crystal  space group  system  lab value  functional  computed band gap [eV]
SrTiO3  P4/mbm  on the lattice of SrHfO3  unstrained SrTiO3 (Pm-3m): band gap 3.2 eV (bulk)  PBEsol  1.56